First-principles data

r2SCAN gives a (100)-oriented surface of tetragonal LaCu<sub>2</sub>Si<sub>2</sub> [I4/mmm, no. 139] (4.1 Å thick layer) a theoretical E<sub>g</sub> of 0.00 eV. Measurements on bulk LaCu2Si2 (ThCr2Si2 type, I4/mmm) find a band gap of 0 eV (a metal, no gap).